Simulation summary

(101) surface of α-cristobalite SiO$_2$ with 4.9 Q³ silanols/nm², band of the O-H stretch of OH bonded to Hf (the 2nd highest in wavenumber of 3 such; one mode per cell) at the reacting site before the step Hf-O-H* + ZnEt2 → Hf-O-ZnEt* + C2H6 (earlier: HfCl4 binds at O-H and loses Cl as HCl, then H2O replaces the grafted group's Cl with OH, releasing HCl (three times)), in-plane cell area of 1.6 nm²; r2SCAN+rVV10 (remark: such values missed their lab check in r2SCAN+rVV10); wave number (harmonic) 3852 cm-1; anharmonic wavenumber ν̃_anh (Morse approximation) 3667 cm-1; vibrational wavenumber in the harmonic approximation with hydrogen exchanged for deuterium 2806 cm-1